Simulation summary

NbMoSe4 (Pmma) / vdW-DF-cx (remark: doubtful) / density of states within about 0.4 eV of the Fermi level: 0.496 states/eV per atom
Si2TaTi (R-3m), neutral silicon vacancy defect, calculated in a cell of 28 atoms / GGA-PBE / density of states within about 0.4 eV of the Fermi level: 0.481 states/eV per atom
MoN2W (P3m1) / r²SCAN / density of states within about 0.4 eV of the Fermi level: 0.644 states/eV per atom
N2TiZr (Pmmn), neutral nitrogen vacancy defect (next to 4 Ti and 2 Zr), calculated in a cell of 32 atoms / r2SCAN+rVV10 / density of states within about 0.4 eV of the Fermi level: 0.382 states/eV per atom
HfN5Ti2Zr2 (Immm) / r2SCAN+rVV10 / density of states within about 0.4 eV of the Fermi level: 0.386 states/eV per atom
PbGeCSi (R3m), N substituting for C, 14.3% N / GGA-PBE / density of states within about 0.4 eV of the Fermi level: 0.147 states/eV per atom
Au5CuSn6 (R-3), neutral N interstitial, 24-atom cell / r²SCAN / density of states within about 0.4 eV of the Fermi level: 0.346 states/eV per atom
Nb3W (Fm-3m) / r²SCAN / density of states within about 0.4 eV of the Fermi level: 1.010 states/eV per atom / energy of mixing from Nb and W in the Im-3m structure: -1.114 meV/atom
Co6FeMnSi8 (R3) / GGA-PBEsol / density of states within about 0.4 eV of the Fermi level: 0.631 states/eV per atom / spin polarisation near the Fermi level: -20.61 % / largest spin moment on one atom: 0.457 μB / energy of mixing from FeCo3Si4 and MnCo3Si4 in the R3 structure: 1.215 meV/atom
TiNbCN (R3m), neutral C-on-N antisite, 28-atom cell / GGA-PBEsol / density of states within about 0.4 eV of the Fermi level: 0.335 states/eV per atom
CNb2S2, 2D form / GGA-PBEsol / density of states within about 0.4 eV of the Fermi level: 0.271 states/eV per atom
HfSe4Ti, 2D form / LDA (remark: doubtful) / density of states within about 0.4 eV of the Fermi level: 0.206 states/eV per atom
HfTe2 (hafnium ditelluride) (P-3m1), neutral tellurium vacancy defect, calculated in a cell of 27 atoms / r²SCAN / density of states within about 0.4 eV of the Fermi level: 0.327 states/eV per atom
HfN4Ti2Zr (I4/mmm) / r²SCAN / density of states within about 0.4 eV of the Fermi level: 0.402 states/eV per atom
S2Se2TiV (P3m1), substitutional chlorine on the sulfur site (next to 3 Ti), 25% Cl doping / PBE+D2 / density of states within about 0.4 eV of the Fermi level: 0.415 states/eV per atom / spin polarisation near the Fermi level: -5.10 % / net spin moment of the cell: 2.562 μB / largest spin moment on one atom: 0.793 μB
NbPb2 (P6_222) / r2SCAN+rVV10 / density of states within about 0.4 eV of the Fermi level: 0.543 states/eV per atom
CSi3 (P-4m2) / GGA-PBEsol / density of states within about 0.4 eV of the Fermi level: 0.137 states/eV per atom
NbTa (Pm-3m) / r²SCAN / density of states within about 0.4 eV of the Fermi level: 1.275 states/eV per atom
AlB2-type HfB2 (P6/mmm), Sc substituting for Hf, 1 in 8 / r²SCAN / density of states within about 0.4 eV of the Fermi level: 0.092 states/eV per atom
Li4Cd2SnPd (P4/mmm) / GGA-PBE / density of states within about 0.4 eV of the Fermi level: 0.301 states/eV per atom / energy of mixing from Li2CdPd and Li2CdSn in the Fm-3m structure: 19.37 meV/atom
Be2Li (Fd-3m) / GGA-PBE / density of states within about 0.4 eV of the Fermi level: 0.245 states/eV per atom
GaInPSb (R3m), neutral indium vacancy defect, calculated in a cell of 28 atoms / revPBE / density of states within about 0.4 eV of the Fermi level: 0.217 states/eV per atom
HfS5Se5Ti4 (P3m1) / LDA (remark: doubtful) / density of states within about 0.4 eV of the Fermi level: 0.288 states/eV per atom
MoP3TaW (P3m1), substitutional arsenic on the phosphorus site (next to 3 Ta and 3 W), 1 of 12 replaced / GGA-PBE / density of states within about 0.4 eV of the Fermi level: 0.422 states/eV per atom